Simulation summary

rhombohedral Bi (R-3m), -1.5% biaxial strain in the (0001) plane / vdW-DF / lowest optical phonon at the zone centre (negative if imaginary) 95.70 cm⁻¹